[r²SCAN] CaPtSn4 [P21/m]: lightness (L*) = 85, a* value = 0.00, b* (CIELAB color) = 3, C* = 3
[r²SCAN] samarium rhodium germanide (Sm2Rh3Ge5) [Ibam]: electronic density of states at the Fermi level N(EF) = 0.43 per eV per atom
[r2SCAN+U] wolframite-type MnMoO4 [P2/c]: separation of the two highest valence bands in the VBM spin channel = 0.00 eV
[r²SCAN] intermetallic Mg2PdPt [Cmmm]: G-modulus = 55.4 GPa, Young modulus = 144 GPa, Poisson ratio = 0.30, theoretical density = 9.36 g cm⁻³, B = 121 GPa, universal anisotropic index = 1.2
[r²SCAN] sodium chromium tantalum selenide (Na3Cr3TaSe8) [R-3m]: average Bader volume of Na = 9.6 Å^3, average Bader volume of Cr = 10.9 Å^3, average Bader volume of Ta = 13.8 Å^3, average Bader volume of Se = 32.2 Å^3
[r²SCAN] rubidium thallium fluoride (Rb4TlF5) [I4]: electron effective mass in the ab plane = 1.1 m₀, electron effective mass along the c axis = 1.2 m₀
[r2SCAN+rVV10] C10H11CrNO2 [P2_1/m]: K/G = 2.34, vl = 3.56 km/s, shear wave velocity = 1.86 km/s, average sound speed v_avg = 2.08 km/s, Debye temp. = 290 K, lower limit of lattice thermal conductivity = 0.89 W m⁻¹ K⁻¹
[r²SCAN] zirconium manganese antimonide (Zr5MnSb2) [I4/mcm]: formation enthalpy = -0.60 eV/atom
[r²SCAN] ordered V3W1.5Mo0.5 [P2_1/m]: electronic density of states at the Fermi level N(EF) = 0.87 per eV per atom
[r²SCAN] O6PoTl6 [R-3]: mean atomic volume = 20.2 Å3/atom
[r2SCAN+rVV10 shifted to the HSE06 gap] silver mercury chloride (AgHgCl4) [P2_1/c]: zero-frequency electronic refractive index = 2.28, optical permittivity ε_opt = 5.22, refractive index n (λ = 589 nm) = 1.84, Δn (long-wavelength limit) = 0.697, optical birefringence at 589 nm = 0.837, photon energy hν at the 1 per micron onset of direct absorption = 1.52 eV
[HSE06] cesium magnesium indium chloride (CsMg2In2Cl7) [R32]: calculated smallest direct gap = 4.33 eV, calculated band gap including spin-orbit coupling = 3.98 eV
[r2SCAN+rVV10] francium gold iodide (Fr2AuI7) [I4/mmm]: average partial charge on francium by Bader partitioning = 0.87 e, average partial charge on gold by Bader partitioning = 0.09 e, average partial charge on iodine by Bader partitioning = -0.26 e
[r2SCAN+rVV10] rubidium protactinium uranium selenide (Rb2PaUSe6) [Fm-3m]: separation of the two highest valence bands in the VBM spin channel = 0.00 eV
[r2SCAN+rVV10] thallium uranium selenide (TlU2Se6) [Immm]: electronic density of states at the Fermi level N(EF) = 0.14 per eV per atom
[r²SCAN] intermetallic LaSc2Au3 [P4/mmm]: magnetic polarization J = 0.012 T, spin polarization ratio at the Fermi level = 5 %